First-principles data

When the (111) body-centered cubic potassium surface (10.5 Å thick layer) is calculated with DFT (PBEsol) (remark: doubtful), the density of states within about 0.2 eV of the Fermi energy is 0.959 states/eV per atom. We ran rev-vdW-DF2 on the (110) PtPd surface (space group I4₁/amd) (7.0 Å thick layer) and found that its density of states within about 0.2 eV of the Fermi energy is 2.026 states/eV per atom. When the (010) TiRuO₄ surface (space group Cmmm) (10.0 Å thick layer) is calculated with DFT (PBE), the density of states within about 0.2 eV of the Fermi energy is 0.463 states/eV per atom, the spin polarisation in the vicinity of the Fermi level is -21.91 % and the maximum site-projected spin moment is 0.878 Bohr magnetons. We ran DFT-LDA on the (100) surface of Mn2AlAs (space group P21) (14.1 Å film) and found that its density of states within about 0.2 eV of the Fermi energy is 0.793 states/eV per atom, its spin polarisation in the vicinity of the Fermi level is -2.34 % and its maximum site-projected spin moment is 2.852 Bohr magnetons. When the (110) rock-salt zirconium nitride surface (space group Fm3̄m) (11.4 Å thick layer) is calculated with DFT (PBE), the density of states within about 0.2 eV of the Fermi energy is 0.424 states/eV per atom. We ran RPBE on the (100) MoFeAl surface (space group I4mm) (7.1 Å thick layer) (remark: doubtful) and found that its density of states within about 0.2 eV of the Fermi energy is 0.948 states/eV per atom. When the (001) Hf₂TiN₃ surface (space group I4/mmm) (13.5 Å thick layer) is calculated with DFT (PBE), the density of states within about 0.2 eV of the Fermi energy is 0.372 states/eV per atom. When the (010) surface of InAl5 (space group C2/m) (18.2 Å film) is calculated with DFT (PBE) (remark: doubtful), the density of states within about 0.2 eV of the Fermi energy is 0.427 states/eV per atom. We ran WC on the (112̄0) Si₃C surface (space group R3m) (8.2 Å thick layer) and found that its density of states within about 0.2 eV of the Fermi energy is 0.293 states/eV per atom. When the (112̄0) LiGeSi surface (space group R3m) (7.7 Å thick layer) is calculated with PBEsol+D3(BJ)+SOC, the density of states within about 0.2 eV of the Fermi energy is 0.221 states/eV per atom. We ran DFT-LDA on the (100) CaMnSi surface (space group P4/nmm) (3.9 Å thick layer) and found that its density of states within about 0.2 eV of the Fermi energy is 0.928 states/eV per atom, its spin polarisation in the vicinity of the Fermi level is -21.69 % and its maximum site-projected spin moment is 3.521 Bohr magnetons. We ran r²SCAN+rVV10 on a sheet of SnSTe (space group P3m1) (4 layers) and found that its density of states within about 0.2 eV of the Fermi energy is 0.243 states/eV per atom. We ran DFT (PBE) on SrCuNiAs2 (space group I-4m2) and found that its density of states within about 0.2 eV of the Fermi energy is 0.390 states/eV per atom. When RuNi2Si6 (space group Immm) is calculated with DFT (PBE), the density of states within about 0.2 eV of the Fermi energy is 0.243 states/eV per atom, the shear modulus (VRH average) is 53.50 GPa and the VRH Young's modulus is 143.8 GPa. When the (11-20) surface of TaNbC2 (space group P-6m2) (7.5 Å film) is calculated with DFT (PBE), the density of states within about 0.2 eV of the Fermi energy is 0.404 states/eV per atom. When the (110) CuZnO₂ surface (space group Pmma) (6.0 Å thick layer) is calculated with DFT (PBEsol), the density of states within about 0.2 eV of the Fermi energy is 0.454 states/eV per atom. When L12 TiPt₃ is calculated with r2SCAN meta-GGA, the density of states within about 0.2 eV of the Fermi energy is 0.353 states/eV per atom and the Fermi velocity averaged over the Fermi surface is 2.838 10⁵ m/s. When an atomically thin sheet of PbGeCTe (space group R3m) (1-layer) is calculated with DFT-LDA, the density of states within about 0.2 eV of the Fermi energy is 0.221 states/eV per atom. When the (101) CoPtSi₄ surface (space group P4/mmm) (9.6 Å thick layer) is calculated with DFT (PBE), the density of states within about 0.2 eV of the Fermi energy is 0.217 states/eV per atom. We ran DFT (PBE) on the (112̄0) RuWN₂ surface (space group P3m1) (7.1 Å thick layer) and found that its density of states within about 0.2 eV of the Fermi energy is 0.562 states/eV per atom. When the (110) Li₃Cd surface (space group Fm3̄m) (7.0 Å thick layer) is calculated with DFT-LDA, the density of states within about 0.2 eV of the Fermi energy is 0.551 states/eV per atom. We ran DFT (PBE) on an atomically thin sheet of niobium diselenide (NbSe₂) (space group P6₃/mmc) (1-layer) and found that its density of states within about 0.2 eV of the Fermi energy is 0.886 states/eV per atom. We ran DFT-LDA on Sn (space group Fm-3m) and found that its density of states within about 0.2 eV of the Fermi energy is 0.525 states/eV per atom and its Fermi velocity averaged over the Fermi surface is 15.01 10⁵ m/s. When the (100) surface of Ge3C (space group P-4m2) (16.3 Å film) is calculated with DFT (PBEsol), the density of states within about 0.2 eV of the Fermi energy is 0.127 states/eV per atom.